DFT results

* Pt5NiGe3 (space group No. 8), Pt_Ge (q = 0) (next to 1 Ni and 8 Pt), 27 atoms per supercell: r²SCAN mean outward shift of the defect site's first shell of neighbours 0.152 Å
* Pb5CdS6 (space group No. 164), Cd_Pb (q = 0) (site 3 of 3), 36 atoms per supercell: r²SCAN mean outward shift of the defect site's first shell of neighbours -0.171 Å, largest shift of a host atom 0.171 Å
* Fr2AgInCl6 (space group No. 225), Va_Fr (q = 0), 40 atoms per supercell: r²SCAN mean outward shift of the defect site's first shell of neighbours 0.054 Å, largest shift of a host atom 0.054 Å
* K2RuBr6 (space group C2/m), neutral Br vacancy (2-fold site), 36-atom cell: r²SCAN mean outward shift of the defect site's first shell of neighbours 0.229 Å, largest shift of a host atom 0.325 Å
* CdZnSe2 (space group No. 31), Va_Se (q = 0) (next to 3 Cd and 1 Zn), 32 atoms per supercell: r²SCAN mean outward shift of the defect site's first shell of neighbours -0.320 Å, largest shift of a host atom 0.684 Å
* MgCd7S4Se4 (space group No. 1), Va_Cd (q = 0) (site 3 of 7), 32 atoms per supercell: r²SCAN mean outward shift of the defect site's first shell of neighbours -0.064 Å, largest shift of a host atom 0.187 Å
* sodium lanthanum titanate (space group No. 146), Ti_La (q = 0), 40 atoms per supercell: r²SCAN mean outward shift of the defect site's first shell of neighbours -0.444 Å, largest shift of a host atom 0.458 Å
* Ga2Si2O7 (space group No. 12), Si_Ga (q = 0), 33 atoms per supercell: r²SCAN mean outward shift of the defect site's first shell of neighbours -0.245 Å, largest shift of a host atom 0.661 Å